First-principles data

DD-RSH-CAM predicts that Zr incorporated on the As sublattice (Zr_As) in monoclinic arsenic triselenide (4e site, 3-fold Se coordination, ⟨d⟩ = 2.42 Å) (remark: this charge state isn't settled) has a distance from the Zr atom to its nearest neighbour, Se (charge +1) of 2.57 Å, a displacement of the Zr atom from the lattice site (charge +1) of 0.73 Å, a distance from the Zr atom to its nearest neighbour, Se (charge 0) of 2.61 Å, a displacement of the Zr atom from the lattice site (charge 0) of 0.78 Å, a distance from the Zr atom to its nearest neighbour, Se (charge -1) of 2.62 Å and a displacement of the Zr atom from the lattice site (charge -1) of 0.74 Å.